[r²SCAN+rVV10] PhNH2 on bare Cu(111), molecular adsorbate, areal density 1.14 nm⁻² (remark: this method missed its lab check): adsorption energy, defined as E(adsorbate/surface) − E(surface) − E(free adsorbate) = -1.17 eV
[PBEsol on HSE06 geometries] diamond-cubic Ge in Fd-3m, interstitial Ge, at the measured lattice, charge +1, spin 1/2, about Cs symmetry, nucleus: Ge with 4 Ge at 2.44 to 2.46 Å, 3.39 Å from the atom with the most spin, mean of 2 alike (remark: this charge is never the stable one): site spin magnetisation (Voronoi-cell integration) = 0.017 electrons
[r²SCAN+rVV10//rev-vdW-DF2] the reaction CCHCHC(CH)CHC* + O* → CCHCHC(C)CHC* + OH* on Rh(111) (remark: the same calculation in rev-vdW-DF2 missed its lab check; the slab's lower magnetic state isn't used): barrier height from the separately adsorbed reactants = 1.57 eV
[optB88-vdW//rev-vdW-DF2] conversion of adsorbed Al(C₂H₅)₂ and adsorbed CuI into adsorbed Al(C₂H₅)₂I and adsorbed Cu on Al-terminated θ-CuAl₂(001) (remark: this method puts whole depositions too far uphill; the surface itself rearranges): energy change of the surface reaction, each species adsorbed on its own = -0.10 eV
[r²SCAN-D4/SMD//B3LYP-D4 with no outer waters] aqueous conversion of [Ce(C3H2O4)(OH)(H2O)6] (dodecahedral, doublet, ligand bound by 1 carboxyl O) to [Ce(C3H2O4)(OH)(H2O)4] (capped octahedral, doublet, ligand bound by 2 carboxyl O), balanced by liquid water; ligand, in any protonation state: malonate (remark: not checked against measurements; Ce's f orbital was held fixed, which can move it by several kJ/mol): ΔG⦵ at 25 °C = -6.8 kJ/mol
[transition-state theory on r²SCAN+rVV10] bare Pt(111) surface, HfCl4 adsorbed on a full inhibitor layer of ethanol (bound by EtOH → C2H5O* + ½ H2; 4.2 per nm²), less one molecule per cell,, A = 1.67 nm², P = 10 Pa (remark: not checked against measurements; with estimated vibrations): log10 θeq of the intact molecule at 250 °C, neglecting reactions = 0.0
[r²SCAN+rVV10] Ru(0001)-(2×2) with 0.25 ML of O in hcp sites, Si atom (in C6H18N3Si; bonded to 3 N, and to O of the surface) of reacted SiH(NMe2)3 (split into C6H18N3Si (on O) and H (on Ru)), θ = 0.99 nm⁻² (remark: other products may be lower): silicon–nitrogen bond length = 1.71 Å, Si–O(surf) bond length = 1.67 Å, height relative to the topmost heavy atom of the surface before adsorption = 1.9 Å
[RPBE//rev-vdW-DF2] the reaction Ni(tmeda)* → Ni* + tmeda* on Ni/Si-terminated NiSi(111), tmeda: tetramethylethylenediamine: transition-state energy relative to the adsorbed reactant = 0.77 eV